Calculated properties

vdW-DF-cx predicts that LaYAg2W4O16 (C2) has a mean electron effective mass of 1.23 m_e. LDA predicts that Ti2N2O (Cmc2_1) has a mean electron effective mass of 0.90 m_e. PBE predicts that Sc3In2AlN6 (C2/m) has a mean electron effective mass of 0.57 m_e. PBEsol+D3(BJ) predicts that In4Se3S (Pm) has a mean electron effective mass of 0.09 m_e. PBEsol predicts that potassium fluoride (Fm-3m) has a mean electron effective mass of 0.54 m_e. SCAN gives a 2D sheet of AgSbBr4 (P2/m) (number of layers: 3) a mean electron effective mass of 0.44 m_e. r2SCAN+D3(BJ) gives a 2D sheet of SnPtS2Se2 (P2/m) (1-layer-thick film) a mean electron effective mass of 0.45 m_e. PBEsol predicts that MgCdZn2O4 (Amm2) has a mean electron effective mass of 0.17 m_e. PBE+D3 gives Hg2Zn3SeTe4 (Imm2) a mean electron effective mass of 0.05 m_e. PBEsol gives Sr2TiSnO6 (P4/mmm) (remark: doubtful) a mean electron effective mass of 1.79 m_e. PBE predicts that SrCaPbSnO6 (Cm) has a mean electron effective mass of 0.41 m_e. PBEsol gives TiSiC2 (P6_3mc) a mean electron effective mass of 0.36 m_e. r2SCAN predicts that a 2D sheet of HfSSe (P3m1) (1-layer-thick film) has a mean electron effective mass of 0.39 m_e. PBE+D3(BJ) gives a 2D sheet of BiSbTe3 (R3m) (1-layer-thick film) a mean electron effective mass of 0.10 m_e. LDA gives a 2D sheet of 2H-tungsten(IV) telluride (number of layers: 3) (remark: doubtful) a mean electron effective mass of 0.31 m_e. rev-vdW-DF2 gives a 2D sheet of Bi3SbTe6 (Pm) (1-layer-thick film) a mean electron effective mass of 0.09 m_e.